Formula	Space group	Functional	Energy relative to the composition-weighted average of Hf2TiS2Se4 and Zr2TiS2Se4 in their C2/m forms [meV atom⁻¹]
Hf1 S4 Se8 Ti2 Zr3	P1	r2SCAN+D3(BJ)	0.106